## As2 Ga3 Sb1 (P3m1)
DFT (LDA) results
calculated E_g: 0.00 eV